{"compound": "formation of cyclo[C(CH)CCHCHCH]* and H* from cyclo[C(CH2)CCHCHCH]* on the Si termination of PtSi(011) (lattice constants b < a < c)", "method": "rev-vdW-DF2", "remark": "not checked against measurements", "reaction energy (each species adsorbed separately) [eV]": -0.11}
{"compound": "clean Si0.5Ge0.5(001)-(2×1) strained to Si (−2.0%)", "system": "reaction Ge (adatom) + Si (top layer) → Ge (top layer) + Si (adatom) (an adatom's exchange into the top layer), 2.36 nm² cell", "method": "r2SCAN+rVV10", "remark": "not checked against measurements; one random arrangement of the alloy", "reaction energy [eV]": 0.28}
{"compound": "polar orthorhombic (Pca21) HfO2 with Ba on 3.12% of the cation sites and compensating vacancies on 1.56% of the O sites", "system": "(111) film at +2% biaxial strain, one quasi-random Hf31BaO63 cell, single domain, axis 1 the long one and 3 along the polarization as counted from fluorite", "method": "DFT-r2SCAN", "remark": "not checked against measurements", "elastic constant C11 [GPa]": 237, "elastic constant C22 [GPa]": 354, "elastic constant C33 [GPa]": 357, "elastic constant C23 [GPa]": 102, "elastic constant C13 [GPa]": 50, "elastic constant C12 [GPa]": 79}
{"compound": "reaction AlH2(Cp)* → AlH(Cp)* + H* on Al-terminated Al3Ti(110)", "method": "r2SCAN+rVV10//rev-vdW-DF2", "remark": "the same calculation in rev-vdW-DF2 missed its lab check", "activation barrier from the adsorbed reactant [eV]": 0.53, "energy of the transition state relative to the gas-phase reactant [eV]": -1.92}
{"compound": "gas-phase unimolecular decomposition of the NBr3 cation to NBr2 + Br⁺", "method": "ωB97M-V//ωB97X-D3(BJ)", "remark": "not checked against measurements", "dissociation energy at 0 K [eV]": 3.83}
{"compound": "H-covered amorphous InGaZnO4 (5.2 H/nm², initially bare)", "system": "1.16 nm² cell", "method": "r2SCAN+rVV10", "remark": "a rebuilt layer, which a real surface needn't reach; one patch of a glass that a learned potential made", "mean Bader charge before the modification (surface Ga bonded to 1 H of the added atoms) [e]": 1.92, "mean Bader charge after the modification (surface Ga bonded to 1 H of the added atoms) [e]": 1.68, "mean length of the intact back bonds to O before the modification (surface Ga bonded to 1 H of the added atoms) [Å]": 1.865, "mean length of the intact back bonds to O after the modification (surface Ga bonded to 1 H of the added atoms) [Å]": 1.894}
{"compound": "third transition state in the aqueous cleavage of the Ge-Si bond of Ge(OH)3-SiH3 (a cluster model of SiGe) by F⁻", "system": "3 further explicit waters, etchant at 1 mol/L, associative path; at this point: H transfer", "method": "ωB97M-V/SMD//B3LYP-D4", "intrinsic atomic orbital charge on the central Ge [e]": 1.81, "intrinsic atomic orbital charge on the leaving Si [e]": -0.11}
{"compound": "a-Al2O3 with 7.2 OH/nm²", "system": "reaction O-H* + SiMe3(NMe2) → O-SiMe3* + HNMe2 (first ligand exchange), 1.11 nm² cell", "method": "HSE06-D3(BJ)//r2SCAN+rVV10", "remark": "r2SCAN+rVV10 missed its lab check on barriers; one patch of a glass that a learned potential made; the barrier may be largely the molecule's release from another site; the saddle may be that of another motion", "activation barrier (from the adsorbed state) [eV]": 0.77, "transition-state energy (relative to the separated reactants) [eV]": -0.37, "reverse barrier (from the adsorbed products) [eV]": 1.39, "overall barrier (largest rise from any state to a later one, desorption included) [eV]": 0.77}
{"compound": "amorphous In-Ga-Zn-O (In:Ga:Zn = 1:3:2)", "system": "O atom (bonded to 3 Ga at 1.85 to 1.93 Å), defect-free, quenched sample 2", "method": "LAK on r2SCAN geometries", "remark": "such values missed their lab check; a learned potential made the glass", "quadrupole coupling C_Q of ¹⁷O [MHz]": 5.85}
{"compound": "c-boron nitride", "system": "As at the B position, charge +1, 1 unpaired electron", "method": "DFT-r2SCAN", "distance from As to N (the 3 nearest N) [Å]": 1.78, "stretching force constant between As and N (the 3 nearest N) [eV/Å²]": 19.2, "distance from As to N (the 4th nearest N) [Å]": 1.83, "stretching force constant between As and N (the 4th nearest N) [eV/Å²]": 14.8}
{"compound": "non-crystalline Ga-Zn oxide of metal composition Ga:Zn = 1:2", "system": "O atom (bonded to 2 Ga and 2 Zn; 2.96 Å from the defect) at an O vacancy holding one H (charge +1; as H on metal; the missing O was bonded to 2 Ga and 2 Zn; nearest metals Ga at 1.7 Å, Zn at 2.5 Å, Zn at 2.7 Å, Zn at 3.4 Å and Ga at 3.6 Å)", "method": "HSE06 on r2SCAN geometries", "remark": "such values missed their lab check; a learned potential made the glass; includes a lasting rearrangement of the glass", "quadrupole coupling C_Q of ¹⁷O [MHz]": -3.10}
{"compound": "Si dangling bond (backed by three O) with added H near the interface of SiO2 on Si0.75Ge0.25(110) strained to Si", "system": "4.3 Å into the amorphous SiO2 from interface 2", "method": "DFT-r2SCAN", "remark": "one site in one model; a lower structure may be missing; the same calculation in HSE06 missed its lab check", "binding energy (positive if bound) relative to interstitial H 5.2 Å into the amorphous SiO2 (Fermi level at the VBM of Si0.75Ge0.25) [eV]": 2.83, "binding energy (positive if bound) relative to interstitial H 5.2 Å into the amorphous SiO2 (Fermi level at mid-gap of Si0.75Ge0.25) [eV]": 3.38, "binding energy (positive if bound) relative to interstitial H 5.2 Å into the amorphous SiO2 (Fermi level at the CBM of Si0.75Ge0.25) [eV]": 3.67}
{"compound": "the reaction TiCl3* → TiCl2* + Cl* on Si/Ti-terminated C54-TiSi2(131) (axes a < b < c)", "method": "harmonic transition-state theory on r2SCAN+rVV10//rev-vdW-DF2", "remark": "the same calculation in rev-vdW-DF2 missed its lab check on barriers", "log10 of the forward rate constant in s⁻¹ (200 °C)": 3.7, "log10 of the forward rate constant in s⁻¹ (300 °C)": 5.2, "log10 of the forward rate constant in s⁻¹ (400 °C)": 6.3, "log10 of the backward rate constant in s⁻¹ (300 °C, per site at unit coverages)": 4.1}
{"compound": "gaseous Ni(CO)2(PH3)", "system": "name: dicarbonyl(phosphine)nickel", "method": "ωB97M-V//ωB97X-D3(BJ)", "change in the cation's energy on relaxing from the neutral's geometry [eV]": -0.64, "change in the anion's energy on relaxing from the neutral's geometry [eV]": -0.16}
{"compound": "wurtzite AlN with Zn on 8.33% of the cation sites and Si on 8.33% of the cation sites", "system": "(0001) film at 0% biaxial strain, one quasi-random Al40Zn4Si4N48 cell", "method": "r2SCAN+rVV10", "mean Born effective charge of N (perpendicular to c) [e]": -2.53, "mean Born effective charge of N (along c) [e]": -2.69}
{"compound": "gaseous InH(NEtMe)⁻", "system": "singlet, anion of: (ethylmethylamido)hydridoindium", "method": "ωB97X-D3(BJ)", "Hirshfeld charge on the In atom [e]": -0.19, "Hirshfeld charge on the lone H on the central In [e]": -0.28, "Hirshfeld charge on the ethylmethylamido ligand [e]": -0.53}
{"compound": "Rb–Tc pair (neutral atoms, isolated)", "system": "lowest electronic state found, positive if the Tc end is positive", "method": "scalar-relativistic r2SCAN", "dipole moment (0.8 Å apart) [D]": -0.91, "dipole moment (0.9 Å apart) [D]": 0.18, "dipole moment (1 Å apart) [D]": 0.25, "dipole moment (1.1 Å apart) [D]": -0.21, "dipole moment (1.2 Å apart) [D]": 0.16, "dipole moment (1.3 Å apart) [D]": 0.15}
{"compound": "sphalerite zinc selenide", "system": "Si at an interstitial site", "method": "r2SCAN with HSE06 band edges", "remark": "a lower state may be missing; the guest may have taken a host atom's site; an unsure finite-size correction; the host's gap may be too narrow", "transition level above valence band (+4/+2) [eV]": 0.55, "transition level below conduction band (+4/+2) [eV]": 1.87}
{"compound": "low-cristobalite SiO2 (101) facet terminated by single silanols at 4.9/nm²", "system": "N atom (in C6H19HfInN3O2; bonded to 2 C, Hf and In) of the adsorbed product of the step In-O-H* + Hf(NMe2)4 → In-O-Hf(NMe2)3* + HNMe2 (earlier: InMe3 binds at O-H and loses Me as CH4, then H2O replaces the grafted group's Me with OH, releasing CH4 (twice)), coverage 0.61 per nm²", "method": "r2SCAN on r2SCAN+rVV10 geometries", "remark": "the product may have lower forms", "Bader charge of N (ground state) [e]": -1.30, "Bader charge of N (with the core hole, counting its charge) [e]": -1.22, "adsorbate's gain of Bader electrons with the core hole (which overstates the charge transfer)": 0.11}
{"compound": "amorphous In-Ga-Zn-O (In:Ga:Zn = 1:1:4)", "system": "O atom (bonded to 1 In, 1 Ga and 1 Zn; 3.83 Å from the defect) at interstitial H (charge -1; as a hydroxyl; nearest metals Zn at 2.5 Å, Zn at 2.6 Å, In at 2.7 Å, In at 2.8 Å and Zn at 2.9 Å)", "method": "DFT-r2SCAN", "remark": "such values missed their lab check; a learned potential made the glass; it may ionize in a larger cell; metals trap two of the electrons, and in HSE06 such forms are almost never as stable as charge +1", "quadrupole coupling C_Q of ¹⁷O [MHz]": -3.02, "field-gradient asymmetry η": 0.53}
{"compound": "c-C5(ads) → CCCCC(ads) on Mo(110)", "system": "ring-C5: a ring of bare carbon atoms", "method": "rev-vdW-DF2", "C-C distance in the transition state (breaking bond) [Å]": 1.94, "magnitude of the transition state's imaginary frequency (rigid slab) [cm-1]": 512, "net Bader charge on the adsorbate in the transition state [e]": -2.57, "zero-point correction to the forward barrier [eV]": -0.04}
{"compound": "sublimation Zn2(C6H14NO)2(Et)2(s) → Zn2(C6H14NO)2(Et)2(g) (C6H14NO has SMILES CC([O-])CCN(C)C)", "system": "molecular crystal, space group P-1, 2 formula units per primitive cell", "method": "rev-vdW-DF2", "remark": "this method missed its lab check on differences between like compounds; probably too high, as the crystal has no thermal expansion or disorder; the volume may be wrong, to judge by measurements", "sublimation entropy at 298 K and 1 bar [J/(mol K)]": 251}
{"compound": "InGaZnO4 in the R3m structure with 11.1% Ca occupancy of the Zn positions (dopant density 1.4×10²¹ cm⁻³)", "system": "crystal with Ga and Zn in separate layers, periodic array of neutral dopants, at the undoped r2SCAN lattice, no spin-orbit coupling", "method": "HSE06 on r2SCAN geometries", "remark": "not checked against measurements", "band velocity relative to the undoped band's (corrected for the array's band folding, conduction band, at the level that one electron per dopant would reach)": 0.99, "spectral weight kept by the unfolded band (conduction band, at the level that one electron per dopant would reach) [%]": 97, "share of the band on Ca (conduction band, at the level that one electron per dopant would reach) [%]": 0.3, "share of the band on the replaced atom before doping (conduction band, at the level that one electron per dopant would reach) [%]": 0.9}
{"compound": "gaseous IrCp2", "system": "name: bis(cyclopentadienyl)iridium", "method": "binary-encounter-Bethe (BEB) theory on Hartree-Fock orbitals with an ωB97M-V threshold", "remark": "not checked against measurements; Hartree-Fock's electronic state may differ from DFT's", "total electron-impact ionization cross section at 8 eV [Å²]": 0.977, "total electron-impact ionization cross section at 10 eV [Å²]": 1.92, "total electron-impact ionization cross section at 12 eV [Å²]": 3.79, "total electron-impact ionization cross section at 15 eV [Å²]": 6.69, "total electron-impact ionization cross section at 20 eV [Å²]": 12.4, "total electron-impact ionization cross section at 30 eV [Å²]": 20.8}
{"compound": "gas-phase reaction CH3CHCHCCH → CH2CHCHCCH + H", "method": "a collision-limit estimate on r2SCAN-D4//PBE0-D3(BJ) with Lindemann falloff", "remark": "not checked against measurements", "log10 of an upper bound on the rate constant in s⁻¹ (300 °C, in 100 Pa of N2)": -12.5}
{"compound": "V_S near the interface of amorphous HfO2 deposited on monolayer MoS2", "system": "1.5 Å into the monolayer MoS2 from interface 1, total charge +1, reaction: H in the S vacancy → the vacancy + H on a nearby anion", "method": "HISS + transition-state theory with a kT/h prefactor", "remark": "one path at one site in one model; not checked against measurements", "log10 of the zero-point-corrected forward rate per second (at 125 °C)": -7.1, "log10 of the zero-point-corrected forward rate per second (at 400 °C)": 1.3}
{"compound": "Si2N2O", "space_group": "Cmc21", "system": "vacancy of O, charge -1, spin 1/2, about C1 symmetry, nucleus: Si with 3 N at 1.79 to 1.83 Å and 1 Si at 2.38 Å, 2.38 Å from the atom with the most spin", "method": "DFT-HSE06", "remark": "the isotropic part lacks core polarization", "principal ²⁹Si hyperfine value (smallest in size) [MHz]": 14.7, "principal ²⁹Si hyperfine value (middle in size) [MHz]": 18.0, "principal ²⁹Si hyperfine value (largest in size) [MHz]": -37.0}
{"compound": "amorphous In-Ga-Zn oxide (In:Ga:Zn = 5:1:3)", "system": "Ga atom (neighbours O at 1.82, 1.83 and 1.89 Å; H at 1.72 Å; nearest metal Ga at 3.03 Å; 1.72 Å from the defect) at an O vacancy holding one H (charge +1; as H on metal; the missing O was bonded to 1 Ga and 2 Zn; nearest metals Ga at 1.9 Å, Zn at 2.0 Å, Zn at 2.3 Å, In at 3.0 Å and Ga at 3.4 Å)", "method": "HSE06 on r2SCAN geometries", "remark": "such values missed their lab check; a learned potential made the glass", "quadrupole coupling C_Q of ⁷¹Ga [MHz]": 21.9, "field-gradient asymmetry η": 0.47}
{"compound": "an SnS-type monolayer of GeSe", "system": "at +4% strain along the zigzag axis with the other axis held, in a form with the polar displacement turned along the zigzag axis, on the polar form's lattice", "method": "r2SCAN+rVV10", "remark": "not checked against measurements", "energy relative to the polar form [meV per 4-atom cell]": 473.78}
{"compound": "Al–Os pair (neutral atoms, isolated)", "system": "lowest electronic state found, classical scattering by the repulsive part of the potential, by centre-of-mass energy", "method": "scalar-relativistic Hartree-Fock", "remark": "not checked against measurements", "momentum-transfer cross section (at 100 eV) [Å²]": 3.92, "momentum-transfer cross section (at 300 eV) [Å²]": 2.39, "momentum-transfer cross section (at 1000 eV) [Å²]": 1.23, "momentum-transfer cross section (at 3000 eV) [Å²]": 0.623}
{"compound": "Ni2Al3", "space_group": "P-3m1", "system": "Ni vacancy", "method": "r2SCAN + dilute-defect thermodynamics", "remark": "not checked against measurements", "effective formation energy at low temperature (stoichiometric crystal) [eV]": 0.79}
{"compound": "gas-phase unimolecular decomposition of the MoO2ClBr cation to MoO2Br + Cl⁺", "method": "ωB97M-V//ωB97X-D3(BJ)", "remark": "not checked against measurements", "dissociation energy at 0 K [eV]": 5.97}